Calculated properties

monoclinic Ba2GaGeN (P21/m) by DFT (r2SCAN) → ΔEf -0.8 eV per atom
CaHf4N6 (C2/m) by DFT (r2SCAN) → ΔEf -1.8 eV per atom
rhombohedral SrHfAs2 (R-3m) by r2SCAN+rVV10 → ΔEf -1.3 eV per atom
monoclinic KSn(C2O4)F (P21/c) by r2SCAN+rVV10 → ΔEf -1.7 eV per atom